Computed values

| compound | space group | method | heat of formation [eV per atom] |
|---|---|---|---|
| Ir-Zn-Ga compound Ir3ZnGa2 | P4/mmm, No. 123 | GGA-PBEsol | -0.4 |
| Y-Mg-Pt compound YMgPt | P-62m, No. 189 | r²SCAN | -1.0 |